Computed values

Q: What does LAK + Boltzmann transport with a constant mean free path give for B33 HfNi in Cmcm (r2SCAN structure, axes a < c < b) (remark: the same calculation in r2SCAN missed its lab check; a component's sign depends on the scattering that is assumed)?
A: The low-field Hall coefficient R_0 for H ∥ a at T = 295 K is 0.434 ×10⁻¹⁰ m³/C, the weak-field ordinary Hall coefficient at 295 K with the magnetic field along the b axis is 0.898 ×10⁻¹⁰ m³/C, the ordinary Hall coefficient R_0 in the low-field limit (T = 295 K, H ∥ c, negative for electrons) is -0.699 ×10⁻¹⁰ m³/C and the directionally averaged low-field Hall coefficient R_0 at T = 295 K is 0.211 ×10⁻¹⁰ m³/C.

Task: estimate the CCSD(T)//PBE0-D3(BJ) result for the gas-phase reaction SiMe3F → SiMe2F + Me.
Answer: bond dissociation enthalpy at 298 K 396.6 kJ mol⁻¹

Q: What does r²SCAN-D4//ωB97X-D3(BJ) give for the gas-phase ion-pair formation e⁻ + MeCpH → C5H5⁺ (SMILES [C]1=CC=CC1) + CH3⁻ + e⁻ (parent molecule: 1-methylcyclopentadiene) (remark: not checked against measurements; a ground state's spin is unsure)?
A: The 0 K thermochemical threshold energy is 12.79 eV.

Task: estimate the B2GP-PLYP-D3(BJ)//ωB97X-D3(BJ) result for the gas-phase dissociative ionization e⁻ + HfCp2(OH) → HfCp(OH)⁺ + Cp + 2 e⁻ (remark: not checked against measurements).
Answer: 0 K thermochemical threshold energy 10.54 eV

Task: estimate the ωB97M-V//ωB97X-D3(BJ) result for the gas-phase dissociation MoO2(acac)⁻ → MoO2 + acac⁻ (acac: acetylacetonato) (remark: not checked against measurements; a ground state's spin is unsure).
Answer: dissociation energy D_0 3.81 eV

Task: estimate the r²SCAN with semicore states result for an In atom (bonded to 5 O at 2.05 to 2.30 Å) in amorphous InGaZnO4 of low density (5.24 g/cm³) (defect-free, quenched sample 3) (remark: such values missed their lab check, which had only other elements; a learned potential made the glass).
Answer: ¹¹⁵In nuclear quadrupole coupling constant (C_Q) -119 MHz

Q: What does ωB97M-V//ωB97X-D3(BJ) give for the gas-phase dissociation Si2H5⁻ → SiH2⁻ + SiH3 (remark: not checked against measurements)?
A: The dissociation energy D_0 is 3.22 eV.

Q: What does r²SCAN+rVV10 give for the reaction Ge2H6(g) → Ge2H5* + H* (dissociative adsorption; Ge2H5 goes to the Ge atom and H to the Si atom) at the two atoms of one dimer (bare Si and bare Ge) on adsorbate-free Si(001)-(2×1) (periodic surface cell, 2.36 nm²) (remark: this method missed its lab check on barriers; a barrierless path may exist)?
A: The activation energy with respect to the adsorbed reactant is 0.41 eV, the E_TS relative to separated reactants is -0.36 eV, the E_a,rev is 2.10 eV and the overall activation energy, largest rise from any state to a later one is 0.41 eV.